Computed values

Pb(NH3)2Br2 (C2/m)
functional: r²SCAN+rVV10
field gradient Vzz (Br): -11.4 ×10²¹ V/m²
field gradient's asymmetry (Br): 0.07
quadrupole coupling size (Br): 85.1 MHz
highest NQR line (Br): 42.6 MHz

ZrFe2P2 (P-3m1)
functional: DFT (r2SCAN)
field gradient Vzz (P): 1.40 ×10²¹ V/m²
field gradient's asymmetry (P): 0.28

Cs2AsTe3 (P2_1/c, no. 14)
functional: r²SCAN+rVV10
field gradient Vzz (As): -13.3 ×10²¹ V/m²
field gradient's asymmetry (As): 0.47
quadrupole coupling size (As): 100 MHz
highest NQR line (As): 51.9 MHz

Sn4(PO4)3 (R3c, no. 161)
functional: DFT (r2SCAN)
field gradient Vzz (P): -1.27 ×10²¹ V/m²
field gradient's asymmetry (P): 0.44

Y3ScAl8 (P3m1)
functional: DFT (r2SCAN)
field gradient Vzz (Sc): -0.30 ×10²¹ V/m²
field gradient's asymmetry (Sc): 0.00
quadrupole coupling size (Sc): 1.58 MHz
highest NQR line (Sc): 0.339 MHz

Ca2RhAu3Ga4 (P-4m2, no. 115)
functional: DFT (r2SCAN)
field gradient Vzz (Ca): 0.97 ×10²¹ V/m²
field gradient's asymmetry (Ca): 0.29
quadrupole coupling size (Ca): 0.955 MHz
highest NQR line (Ca): 0.203 MHz

Au2ZnSb (R-3m, no. 166)
functional: DFT (r2SCAN)
field gradient Vzz (Zn): 6.27 ×10²¹ V/m²
field gradient's asymmetry (Zn): 0.00
quadrupole coupling size (Zn): 18.5 MHz
highest NQR line (Zn): 5.55 MHz
field gradient Vzz (Sb): 8.95 ×10²¹ V/m²
field gradient's asymmetry (Sb): 0.00

MnGeO4 (Cmmm, no. 65)
functional: r²SCAN+U
field gradient Vzz (Mn): -1.17 ×10²¹ V/m²
field gradient's asymmetry (Mn): 0.25
quadrupole coupling size (Mn): 9.37 MHz
highest NQR line (Mn): 2.78 MHz
field gradient Vzz (Ge): -3.48 ×10²¹ V/m²
field gradient's asymmetry (Ge): 0.56